First-principles data

| Formula | Symmetry | Functional | Mean atomic volume [Å^3/atom] |
|---|---|---|---|
| Pr3NSe3 | Pnma | r2SCAN+rVV10 | 25.8 |